DFT results

YScGa₂O₆ in P-3 | GGA-PBEsol | formation energy: -2.84 eV/atom
HgSnS₂ in Amm2 | DFT-LDA (remark: doubtful: it includes the strain energy of another functional's geometry) | formation energy: -0.26 eV/atom
CsTaCl₃ in P6₃/mmc | AM05 (remark: doubtful: it includes the strain energy of another functional's geometry) | formation energy: -1.18 eV/atom
CrAg₃S₄ in P-43m | r2SCAN meta-GGA (remark: doubtful: it includes the strain energy of another functional's geometry) | formation energy: -0.25 eV/atom
Ti₂RhAl₅ in C2/m | r2SCAN meta-GGA | formation energy: -0.43 eV/atom
Ir6GaAl5 in Cmmm | r²SCAN+rVV10 (remark: doubtful: it includes the strain energy of another functional's geometry) | formation energy: -0.91 eV/atom
MgLuCu₂ in Fm-3m | HSE06 hybrid DFT (remark: doubtful: it includes the strain energy of another functional's geometry) | formation energy: -0.17 eV/atom
Nb₂Pd in Fmmm | TM | formation energy: -0.23 eV/atom
CdScPS in R3m | r2SCAN meta-GGA | formation energy: -1.03 eV/atom
Sc₃RuCo₂Ga₃ in P-62m | DFT-LDA (remark: doubtful: it includes the strain energy of another functional's geometry) | formation energy: -0.57 eV/atom
Ba2BiBr in R-3m | PET-OMAD-S (machine-learned potential) | formation energy: -1.48 eV/atom
UPtAs₂ in P4/nmm | PET-OMat-S (machine-learned potential) | formation energy: -0.63 eV/atom
TaNbCo₂Ag₄ in P-4m2 | r2SCAN meta-GGA | formation energy: 0.47 eV/atom
AgAu₃In₄O₈ in R-3m | r2SCAN meta-GGA | formation energy: -1.20 eV/atom
Co₂NiCu in P2₁/m | r2SCAN meta-GGA | formation energy: 0.07 eV/atom
CaCoRuGe₂ in F222, atomic ordering with F222 symmetry | GGA-PBEsol | formation energy: -0.51 eV/atom